{"formula": "PuCoC2", "sg": "Amm2", "case": "+2.25% biaxial strain in the (001) plane, other dimensions held", "xc": "DFT-PBEsol", "mean nearest-neighbor separation [Å]": 1.849, "shortest center-to-vertex distance in the Pu coordination polyhedron [Å]": 2.640, "distance from plutonium to the furthest atom in its first coordination sphere [Å]": 3.003}